{"compound": "C", "space_group": "Fd-3m", "system": "Be on C's site next to N on C's site, charge 0, spin 1/2, about Cs symmetry, nucleus: Be with 1 N at 1.62 Å and 3 C at 1.64 to 1.77 Å, part of the defect, 1.77 Å from the atom with the most spin", "method": "DD-PBE0 on HSE06 geometries", "isotropic ⁹Be hyperfine coupling a [MHz]": 2.33, "axial ⁹Be hyperfine coupling b (A∥ = a + 2b) [MHz]": -3.76, "quadrupole coupling eQVzz/h of ⁹Be [MHz]": -1.45, "net spin on the atom (in its Voronoi cell) [electrons]": 0.115}
{"compound": "wurtzite AlN", "space_group": "P63mc", "system": "Be on Al's site next to C on N's site, charge -1, spin 1/2, about C3v symmetry, nucleus: Be with 3 N at 1.77 Å, part of the defect, 2.2 Å from the atom with the most spin", "method": "PBEsol on HSE06 geometries", "isotropic ⁹Be hyperfine coupling a [MHz]": -1.75, "axial ⁹Be hyperfine coupling b (A∥ = a + 2b) [MHz]": -2.03, "quadrupole coupling eQVzz/h of ⁹Be [MHz]": 1.24, "net spin on the atom (in its Voronoi cell) [electrons]": 0.088}